Simulation summary

compound; symmetry; case; theory; result
cubic Ba2CoPO6; Fm-3m; ferromagnetic (111) planes stacked antiferromagnetically; DFT (r2SCAN); average volume per atom 11.7 Å³ per atom
monoclinic V2Ti3Si4; P21/c; -; v2-sregTM; average DOS within approximately ±0.4 eV of the Fermi level 0.508 states/eV per atom
hexagonal HfCuSn; P63/mmc; -; hybrid DFT (HSE06); formation enthalpy -0.32 eV/atom
orthorhombic Sr2PbS3; Immm; -; optB88-vdW; m_h* (harmonic average over directions) 0.466 mₑ